SnGe2N4 (space group R3m) by GGA-PBE (remark: doubtful) → orientationally averaged effective hole mass (harmonic average) 1.170 m_e
rocksalt RbI, pressure: 1 GPa by HSE06@PBE → calculated band-gap energy 4.90 eV [experiment: RbI (rocksalt, Fm-3m) at ambient pressure: band gap 6.1 eV]
YFe₃ (space group R3̄m, no. 166), +1.6% equibiaxial strain in (0001), other strain components zero by GGA-PBE → average distance from each atom to its closest neighbor 2.597 Å, distance from iron to the closest atom in its first coordination shell 2.458 Å, largest Fe–ligand distance in the first coordination shell 2.599 Å
AgCuAl (space group Imm2, no. 44), +3% uniaxial strain parallel to [001] by GGA-PBEsol → DOS near E_F (about ±0.2 eV) 0.244 states/eV per atom, mean Fermi velocity ⟨v_F⟩ 10.91 10⁵ m/s